{"compound": "Zn2SnSiP4", "space_group": "I-4, #82", "method": "DFT (r2SCAN)", "κ_ph,a (300 K, r2SCAN BTE) [W m⁻¹ K⁻¹]": 28.95, "lattice thermal cond. κ_latt ∥ b (T = 300 K, r2SCAN, Boltzmann eq.) [W m⁻¹ K⁻¹]": 28.95, "lattice thermal conductivity along the c axis at 300 K (BTE, r2SCAN) [W m⁻¹ K⁻¹]": 25.76, "mean free path above which phonons carry half of the heat at 300 K (Boltzmann transport, r²SCAN) [nm]": 500.0, "mean κ_lat at 300 K with no phonon–isotope scattering (r2SCAN phonon BTE) [W m⁻¹ K⁻¹]": 29.40, "four-phonon (4ph) share of scattering among the phonons responsible for heat transport at 300 K from the Peierls–Boltzmann equation in r2SCAN [%]": 7.3}
{"compound": "ordered SrSe0.75S0.25", "space_group": "R-3m, #166", "method": "r2SCAN+rVV10", "κ_ph,a (300 K, r2SCAN BTE) [W m⁻¹ K⁻¹]": 9.08, "lattice thermal cond. κ_latt ∥ b (T = 300 K, r2SCAN, Boltzmann eq.) [W m⁻¹ K⁻¹]": 9.08, "lattice thermal conductivity along the c axis at 300 K (BTE, r2SCAN) [W m⁻¹ K⁻¹]": 8.32, "mean free path above which phonons carry half of the heat at 300 K (Boltzmann transport, r²SCAN) [nm]": 33.0, "mean κ_lat at 300 K with no phonon–isotope scattering (r2SCAN phonon BTE) [W m⁻¹ K⁻¹]": 9.08, "four-phonon (4ph) share of scattering among the phonons responsible for heat transport at 300 K from the Peierls–Boltzmann equation in r2SCAN [%]": 12.1}
{"compound": "Cu2FeSnSe4", "space_group": "I-42m", "method": "DFT (r2SCAN)", "remark": "without scattering by spins", "κ_ph,a (300 K, r2SCAN BTE) [W m⁻¹ K⁻¹]": 6.66, "lattice thermal cond. κ_latt ∥ b (T = 300 K, r2SCAN, Boltzmann eq.) [W m⁻¹ K⁻¹]": 6.66, "lattice thermal conductivity along the c axis at 300 K (BTE, r2SCAN) [W m⁻¹ K⁻¹]": 6.22, "mean κ_lat at 300 K with no phonon–isotope scattering (r2SCAN phonon BTE) [W m⁻¹ K⁻¹]": 6.58, "highest principal lattice thermal conductivity (LTC) at 300 K from an r2SCAN phonon BTE calculation [W m⁻¹ K⁻¹]": 6.66}
{"compound": "Li2SrGeO4", "space_group": "I-42m", "method": "DFT (r2SCAN)", "κ_ph,a (300 K, r2SCAN BTE) [W m⁻¹ K⁻¹]": 5.77, "lattice thermal cond. κ_latt ∥ b (T = 300 K, r2SCAN, Boltzmann eq.) [W m⁻¹ K⁻¹]": 5.77, "lattice thermal conductivity along the c axis at 300 K (BTE, r2SCAN) [W m⁻¹ K⁻¹]": 4.93, "mean free path above which phonons carry half of the heat at 300 K (Boltzmann transport, r²SCAN) [nm]": 19.5, "mean κ_lat at 300 K with no phonon–isotope scattering (r2SCAN phonon BTE) [W m⁻¹ K⁻¹]": 5.56, "four-phonon (4ph) share of scattering among the phonons responsible for heat transport at 300 K from the Peierls–Boltzmann equation in r2SCAN [%]": 6.0}
{"compound": "clinopyroxene MgGeO3", "method": "DFT (r2SCAN)", "κ_ph,a (300 K, r2SCAN BTE) [W m⁻¹ K⁻¹]": 10.78, "lattice thermal cond. κ_latt ∥ b (T = 300 K, r2SCAN, Boltzmann eq.) [W m⁻¹ K⁻¹]": 9.86, "lattice thermal conductivity along the c axis at 300 K (BTE, r2SCAN) [W m⁻¹ K⁻¹]": 16.55, "mean free path above which phonons carry half of the heat at 300 K (Boltzmann transport, r²SCAN) [nm]": 76.2, "mean κ_lat at 300 K with no phonon–isotope scattering (r2SCAN phonon BTE) [W m⁻¹ K⁻¹]": 13.07, "four-phonon (4ph) share of scattering among the phonons responsible for heat transport at 300 K from the Peierls–Boltzmann equation in r2SCAN [%]": 3.3}
{"compound": "Ca2AsI", "space_group": "R-3m, #166", "method": "DFT (r2SCAN)", "κ_ph,a (300 K, r2SCAN BTE) [W m⁻¹ K⁻¹]": 2.57, "lattice thermal cond. κ_latt ∥ b (T = 300 K, r2SCAN, Boltzmann eq.) [W m⁻¹ K⁻¹]": 2.57, "lattice thermal conductivity along the c axis at 300 K (BTE, r2SCAN) [W m⁻¹ K⁻¹]": 1.30, "mean free path above which phonons carry half of the heat at 300 K (Boltzmann transport, r²SCAN) [nm]": 8.3, "mean κ_lat at 300 K with no phonon–isotope scattering (r2SCAN phonon BTE) [W m⁻¹ K⁻¹]": 2.16, "four-phonon (4ph) share of scattering among the phonons responsible for heat transport at 300 K from the Peierls–Boltzmann equation in r2SCAN [%]": 15.7}
{"compound": "Lu2Sn2O7", "space_group": "Fd-3m, #227", "method": "DFT (r2SCAN)", "κ_ph,a (300 K, r2SCAN BTE) [W m⁻¹ K⁻¹]": 2.38, "lattice thermal cond. κ_latt ∥ b (T = 300 K, r2SCAN, Boltzmann eq.) [W m⁻¹ K⁻¹]": 2.38, "lattice thermal conductivity along the c axis at 300 K (BTE, r2SCAN) [W m⁻¹ K⁻¹]": 2.38, "mean free path above which phonons carry half of the heat at 300 K (Boltzmann transport, r²SCAN) [nm]": 28.1, "mean κ_lat at 300 K with no phonon–isotope scattering (r2SCAN phonon BTE) [W m⁻¹ K⁻¹]": 2.39, "four-phonon (4ph) share of scattering among the phonons responsible for heat transport at 300 K from the Peierls–Boltzmann equation in r2SCAN [%]": 18.7}
{"compound": "NiGeF6", "space_group": "R-3", "method": "DFT (r2SCAN)", "remark": "without scattering by spins", "κ_ph,a (300 K, r2SCAN BTE) [W m⁻¹ K⁻¹]": 8.17, "lattice thermal cond. κ_latt ∥ b (T = 300 K, r2SCAN, Boltzmann eq.) [W m⁻¹ K⁻¹]": 8.17, "lattice thermal conductivity along the c axis at 300 K (BTE, r2SCAN) [W m⁻¹ K⁻¹]": 11.16, "mean κ_lat at 300 K with no phonon–isotope scattering (r2SCAN phonon BTE) [W m⁻¹ K⁻¹]": 9.22, "highest principal lattice thermal conductivity (LTC) at 300 K from an r2SCAN phonon BTE calculation [W m⁻¹ K⁻¹]": 11.16}
{"compound": "RaAl(BO3)F2", "space_group": "P-62c, #190", "method": "DFT (r2SCAN)", "κ_ph,a (300 K, r2SCAN BTE) [W m⁻¹ K⁻¹]": 3.51, "lattice thermal cond. κ_latt ∥ b (T = 300 K, r2SCAN, Boltzmann eq.) [W m⁻¹ K⁻¹]": 3.51, "lattice thermal conductivity along the c axis at 300 K (BTE, r2SCAN) [W m⁻¹ K⁻¹]": 2.67, "mean free path above which phonons carry half of the heat at 300 K (Boltzmann transport, r²SCAN) [nm]": 44.5, "mean κ_lat at 300 K with no phonon–isotope scattering (r2SCAN phonon BTE) [W m⁻¹ K⁻¹]": 3.26, "four-phonon (4ph) share of scattering among the phonons responsible for heat transport at 300 K from the Peierls–Boltzmann equation in r2SCAN [%]": 8.1}
{"compound": "LiZn2GaS4", "space_group": "I-42m", "method": "DFT (r2SCAN)", "κ_ph,a (300 K, r2SCAN BTE) [W m⁻¹ K⁻¹]": 15.07, "lattice thermal cond. κ_latt ∥ b (T = 300 K, r2SCAN, Boltzmann eq.) [W m⁻¹ K⁻¹]": 15.07, "lattice thermal conductivity along the c axis at 300 K (BTE, r2SCAN) [W m⁻¹ K⁻¹]": 16.40, "mean free path above which phonons carry half of the heat at 300 K (Boltzmann transport, r²SCAN) [nm]": 204.4, "mean κ_lat at 300 K with no phonon–isotope scattering (r2SCAN phonon BTE) [W m⁻¹ K⁻¹]": 16.08, "four-phonon (4ph) share of scattering among the phonons responsible for heat transport at 300 K from the Peierls–Boltzmann equation in r2SCAN [%]": 9.9}
{"compound": "spinel MnFe2O4", "method": "DFT (r2SCAN)", "remark": "without scattering by electrons or spins", "κ_ph,a (300 K, r2SCAN BTE) [W m⁻¹ K⁻¹]": 12.35, "lattice thermal cond. κ_latt ∥ b (T = 300 K, r2SCAN, Boltzmann eq.) [W m⁻¹ K⁻¹]": 12.35, "lattice thermal conductivity along the c axis at 300 K (BTE, r2SCAN) [W m⁻¹ K⁻¹]": 12.35, "mean κ_lat at 300 K with no phonon–isotope scattering (r2SCAN phonon BTE) [W m⁻¹ K⁻¹]": 12.37, "highest principal lattice thermal conductivity (LTC) at 300 K from an r2SCAN phonon BTE calculation [W m⁻¹ K⁻¹]": 12.35}
{"compound": "SrCaLaBiO6", "space_group": "Pc", "method": "DFT (r2SCAN)", "κ_ph,a (300 K, r2SCAN BTE) [W m⁻¹ K⁻¹]": 2.44, "lattice thermal cond. κ_latt ∥ b (T = 300 K, r2SCAN, Boltzmann eq.) [W m⁻¹ K⁻¹]": 2.43, "lattice thermal conductivity along the c axis at 300 K (BTE, r2SCAN) [W m⁻¹ K⁻¹]": 2.39, "mean free path above which phonons carry half of the heat at 300 K (Boltzmann transport, r²SCAN) [nm]": 44.7, "mean κ_lat at 300 K with no phonon–isotope scattering (r2SCAN phonon BTE) [W m⁻¹ K⁻¹]": 2.43, "four-phonon (4ph) share of scattering among the phonons responsible for heat transport at 300 K from the Peierls–Boltzmann equation in r2SCAN [%]": 14.4}
{"compound": "Sr2LaBiO6", "space_group": "P21/c", "method": "r2SCAN+rVV10", "κ_ph,a (300 K, r2SCAN BTE) [W m⁻¹ K⁻¹]": 2.06, "lattice thermal cond. κ_latt ∥ b (T = 300 K, r2SCAN, Boltzmann eq.) [W m⁻¹ K⁻¹]": 2.06, "lattice thermal conductivity along the c axis at 300 K (BTE, r2SCAN) [W m⁻¹ K⁻¹]": 2.04, "mean free path above which phonons carry half of the heat at 300 K (Boltzmann transport, r²SCAN) [nm]": 24.2, "mean κ_lat at 300 K with no phonon–isotope scattering (r2SCAN phonon BTE) [W m⁻¹ K⁻¹]": 2.10, "four-phonon (4ph) share of scattering among the phonons responsible for heat transport at 300 K from the Peierls–Boltzmann equation in r2SCAN [%]": 15.3}
{"compound": "ordered Sc0.25In0.75N", "space_group": "Cm, #8", "method": "DFT (r2SCAN)", "κ_ph,a (300 K, r2SCAN BTE) [W m⁻¹ K⁻¹]": 46.00, "lattice thermal cond. κ_latt ∥ b (T = 300 K, r2SCAN, Boltzmann eq.) [W m⁻¹ K⁻¹]": 63.32, "lattice thermal conductivity along the c axis at 300 K (BTE, r2SCAN) [W m⁻¹ K⁻¹]": 47.86, "mean free path above which phonons carry half of the heat at 300 K (Boltzmann transport, r²SCAN) [nm]": 200.9, "mean κ_lat at 300 K with no phonon–isotope scattering (r2SCAN phonon BTE) [W m⁻¹ K⁻¹]": 52.57, "four-phonon (4ph) share of scattering among the phonons responsible for heat transport at 300 K from the Peierls–Boltzmann equation in r2SCAN [%]": 5.0}
{"compound": "alpha-GaGeTe", "method": "r2SCAN+D4", "κ_ph,a (300 K, r2SCAN BTE) [W m⁻¹ K⁻¹]": 20.57, "lattice thermal cond. κ_latt ∥ b (T = 300 K, r2SCAN, Boltzmann eq.) [W m⁻¹ K⁻¹]": 20.57, "lattice thermal conductivity along the c axis at 300 K (BTE, r2SCAN) [W m⁻¹ K⁻¹]": 1.70, "four-phonon (4ph) share of scattering among the phonons responsible for heat transport at 300 K from the Peierls–Boltzmann equation in r2SCAN [%]": 8.3, "mean free path above which phonons carry half of the heat at 300 K (Boltzmann transport, r²SCAN) [nm]": 111.3, "mean κ_lat at 300 K with no phonon–isotope scattering (r2SCAN phonon BTE) [W m⁻¹ K⁻¹]": 15.21}
{"compound": "CaGa10O16", "space_group": "R3m, #160", "method": "DFT (r2SCAN)", "κ_ph,a (300 K, r2SCAN BTE) [W m⁻¹ K⁻¹]": 3.91, "lattice thermal cond. κ_latt ∥ b (T = 300 K, r2SCAN, Boltzmann eq.) [W m⁻¹ K⁻¹]": 3.91, "lattice thermal conductivity along the c axis at 300 K (BTE, r2SCAN) [W m⁻¹ K⁻¹]": 5.32, "mean free path above which phonons carry half of the heat at 300 K (Boltzmann transport, r²SCAN) [nm]": 28.3, "mean κ_lat at 300 K with no phonon–isotope scattering (r2SCAN phonon BTE) [W m⁻¹ K⁻¹]": 4.39, "four-phonon (4ph) share of scattering among the phonons responsible for heat transport at 300 K from the Peierls–Boltzmann equation in r2SCAN [%]": 10.7}